Sb2Te3, sheet | revPBE | mean in-plane Young's modulus of the sheet 54.99 N/m